Computed values

initially bare Ge(100), with buckled dimers (p(2×2)), after adsorbing 4.7 HF per nm², 1.28 nm² cell | r²SCAN+rVV10 (remark: a rebuilt layer, which a real surface needn't reach; from a provisional projection) | mean ICOHP per F–Ge bond, added F with 2 Ge neighbours: -3.42 eV | avg. F-Ge bond order from ICOBI, added F on 2 Ge: 0.31